ωB97X-D3(BJ) gives the transition state of the gas-phase oxidative addition Pt(acac)2 + CH3CH2I → Pt(C2H5)(acac)2I (singlet path; acac: acetylacetonate) a C-I distance (breaking bond) of 2.51 Å, a C-I Mayer bond order (breaking bond) of 0.61, a Pt-C distance (forming bond) of 2.49 Å, a Pt-C Mayer bond order (forming bond) of 0.37, a Pt-I distance (forming bond) of 2.56 Å and a Pt-I Mayer bond order (forming bond) of 0.70.